{"formula": "SrS₂ (strontium disulfide)", "sg": "I4/mcm", "case": "(101) facet, terminated by half a plane of Sr over S, from the bulk band edges", "xc": "hybrid DFT (HSE06)", "electron affinity χ [eV]": 1.63}
{"formula": "LuRu3O9", "sg": "P21/m", "case": "(010) surface, ending in LuO2.5 (out of LuO3) over 2 O, from the bulk band edges", "xc": "hybrid DFT (HSE06)", "electron affinity χ [eV]": 4.57}
{"formula": "Ta2O5", "sg": "Pmmn", "case": "(100) surface, ending in Ta2O5 over Ta2O5, from the bulk band edges", "xc": "hybrid DFT (HSE06)", "electron affinity χ [eV]": 3.82, "measured": "Ta2O5 (phase not stated): electron affinity = 3.3 eV"}
{"formula": "C₃H₆N₇NaO₂", "sg": "C2/c", "case": "(112̄) facet, terminated by H (out of Na₂H₆) over H₂O (out of CH₂NO₂), N (out of HN₂), N, C (out of CN₂), CN, 2 N (out of CN₂), HN (out of HN₂), CHNO₂ (out of CH₂NO₂) and Na₂H₆, from the bulk band edges", "xc": "hybrid DFT (HSE06)", "electron affinity χ [eV]": 1.75}
{"formula": "SiO₂ (silica)", "sg": "I4̄2d", "case": "(110) facet, terminated by O over Si, from the bulk band edges", "xc": "DFT (r2SCAN)", "electron affinity χ [eV]": 3.68, "measured": "SiO2 (amorphous): electron affinity = 0.9 eV (298 K)"}
{"formula": "Nb2RuPtSn2", "sg": "I-42d", "case": "(001) surface, ending in RuPt over Nb2Sn2, from the bulk band edges", "xc": "DFT (r2SCAN)", "electron affinity χ [eV]": 3.81}
{"formula": "Y₂AlF₉", "sg": "P3̄m1", "case": "(0001) facet, terminated by half a plane of F over Al, from the bulk band edges", "xc": "DFT (r2SCAN)", "electron affinity χ [eV]": 3.44}
{"formula": "NiGa₂Se₄", "sg": "P3̄m1", "case": "(0001) facet, terminated by Se over Ga, from the bulk band edges", "xc": "hybrid DFT (HSE06)", "electron affinity χ [eV]": 3.74}
{"formula": "AgGaGeO4", "sg": "I-4", "case": "(100) surface, ending in O over O and AgGaGe, from the bulk band edges", "xc": "hybrid DFT (HSE06)", "electron affinity χ [eV]": 5.74}
{"formula": "Ca2SbF", "sg": "Cmce", "case": "(010) surface, ending in F over Ca, from the bulk band edges", "xc": "r²SCAN+rVV10", "electron affinity χ [eV]": 1.84}
{"formula": "double perovskite Sr₂CrTaO₆", "case": "(110) facet, terminated by half a plane of O over Sr₂CrTaO₂, from the bulk band edges", "xc": "r²SCAN+U", "electron affinity χ [eV]": 3.19}
{"formula": "Ag₂MgSiSe₃S", "sg": "Cm", "case": "(001) facet, terminated by half a plane of Ag over Se, from the bulk band edges", "xc": "hybrid DFT (HSE06)", "electron affinity χ [eV]": 3.55}
{"formula": "Ca₂Hf₃O₈", "sg": "C2/m", "case": "(311̄) facet, terminated by O over O and HfO, from the bulk band edges", "xc": "DFT (r2SCAN)", "electron affinity χ [eV]": 2.12}
{"formula": "Mg₃MoO₆", "sg": "R3", "case": "(112̄0) facet, terminated by 2 O over O, from the bulk band edges", "xc": "DFT (r2SCAN)", "electron affinity χ [eV]": 4.75}
{"formula": "Ba₃GaS₄Br", "sg": "Pnma", "case": "(010) facet, terminated by Ba over S, from the bulk band edges", "xc": "r²SCAN+rVV10", "electron affinity χ [eV]": 0.58}
{"formula": "Ag₂HgGeSe₂S₂", "sg": "Fmm2", "case": "(010) facet, terminated by half a plane of Ag over Se, from the bulk band edges", "xc": "r²SCAN+rVV10", "electron affinity χ [eV]": 5.85}